Calculated properties

formula; system; method; remark; log10 of the rate constant in s⁻¹ (once the molecule is beside the bond, 25 °C); log10 of the rate per bond in s⁻¹ (in equilibrium with the gas at 1 bar, 25 °C)
amorphous GeSe2; reaction Ge-Se + H2S → Ge-SH + H-Se of one molecule with one Ge-Se bond, at one 2.44 Å bond picked for a low transition state, with the attacked Ge bonded to 2 Se, and the leaving Se to 2 Ge at an angle of 94° to the bond; transition-state theory on r²SCAN+rVV10; "not checked against measurements; a learned potential made the glass; may be several orders of magnitude too high; the attacked bond doesn't fully break; no tunnelling or back reaction"; 5.2; -1.6